{"compound": "the Σ41 (540)[001] symmetric tilt grain boundary in CsCl-type RuAl", "method": "r²SCAN + Landauer transport", "remark": "this method missed its lab check on pure metals' clean boundaries; a lower structure may exist; may depend on the cell's size", "RA [fΩ m²]": 0.564, "R̄ [%]": 43.5, "Landauer–Büttiker conductance per unit area [×10¹⁵ S/m²]": 0.7705}
{"compound": "the fcc Cu(111) / 4 atomic planes of hcp Ti(0001) / fcc Cu(111) junction", "system": "listed from the bottom up, matched at 4:3:4 surface cells, strained by up to 0.4%, each crystal's close-packed rows turned from the last one's by 30° then 30°, the two leads twinned", "method": "LAK + Landauer transport", "remark": "the same calculation in r2SCAN missed its lab check on sharp joins of pure metals; an idealized interface", "RA [fΩ m²]": 5.56, "R̄ [%]": 86.1, "Landauer–Büttiker conductance per unit area [×10¹⁵ S/m²]": 0.1549}
{"compound": "bcc W(110) / C2/m CuAl(010) junction", "system": "stacking from bottom to top, 19:2 coincidence cell, strain ≤ 0.4%, close-packed rows rotated by 2° from one crystal to the next", "method": "LAK + Landauer transport", "remark": "the same calculation in r2SCAN missed its lab check on sharp joins of pure metals; an idealized interface", "RA [fΩ m²]": 3.26, "average reflection probability R for electrons incident from the lower W side [%]": 70.2, "average reflection probability of electrons arriving from the overlying CuAl [%]": 66.5, "Landauer–Büttiker conductance per unit area [×10¹⁵ S/m²]": 0.2099}
{"compound": "(224̄3) twinning boundary in the WC-type phase of MoP", "method": "r²SCAN + Landauer transport", "remark": "this method missed its lab check on pure metals' clean boundaries", "RA [fΩ m²]": 2.23, "R̄ [%]": 60.1, "Landauer–Büttiker conductance per unit area [×10¹⁵ S/m²]": 0.2693}